[HISS] Rh1 Sn2 (Fm3̄m, No. 225), -2% biaxial strain parallel to (001): average DOS within approximately ±0.2 eV of the Fermi level = 0.277 states/eV per atom, average band velocity magnitude at E_F = 10.61 10⁵ m/s, strain energy E_s = 9.323 meV per atom, average in-plane normal stress (+ tensile, − compressive) = -3.349 GPa
[DFT-PBEsol] Ag1 Cu1 Hg1 Pb1 Se4 (I4̄, No. 82) (remark: without LO-TO splitting): top zone-centre optical mode = 198 cm^-1